HSE06 on r2SCAN geometries run on amorphous indium gallium oxide with an atomic In:Ga ratio of 3:1, O atom (bonded to 3 In and 1 Ga; 2.62 Å from the defect) at interstitial H (charge +1; as a hydroxyl; nearest metals Ga at 2.5 Å, In at 2.6 Å, In at 2.9 Å, In at 3.0 Å and In at 3.1 Å) (remark: such values missed their lab check; a learned potential made the glass) finished: ¹⁷O quadrupole coupling C_Q (eQV_zz/h) = -4.66 MHz
harmonic transition-state theory on r2SCAN+rVV10//rev-vdW-DF2 run on reaction Ru(Me-amd)2(CO)2* → Ru(CH3NC(CH3)NCH2)(Me-amd)(CO)2* + H* on Al-terminated RuAl(100) precovered with 22.3 Ru per nm², 1.61 nm² cell, Me-amd: N,N'-dimethylacetamidinate (remark: the same calculation in rev-vdW-DF2 missed its lab check on clean surfaces' barriers; may include the slab's own magnetism; the search may have missed a lower arrangement of the layer; may be too fast, as any rise to the separated fragments isn't counted) finished: log10 of the reactive uptake coefficient per gas-surface collision at T = 300 °C = 0.0
rev-vdW-DF2 run on dissociation of adsorbed SiH2Cl2 into adsorbed SiH2Cl and adsorbed Cl on Si-terminated MnP-type RhSi(011) (axes b < a < c) precovered with 12.6 Si atoms/nm², lateral cell area: 1.58 nm² (remark: not checked against measurements; the surface itself rearranges; the search may have missed a lower arrangement of the layer) finished: ΔE_rxn (species adsorbed separately) = -0.77 eV
RPBE//rev-vdW-DF2 run on reaction Ni(CH2CHCH2)(Cp)* → Ni(Cp)* + CH2CHCH2* on Ni/Si-terminated NiSi(111) precovered with 5.2 Cl per nm², lateral cell area: 1.16 nm² (remark: the layer rearranges into a higher form than its reference, and a lower one may exist; the search may have missed a lower arrangement of the layer; the reactant is unbound in this method, so this means little) finished: forward barrier Ea,fwd, referenced to the adsorbed reactant = 2.01 eV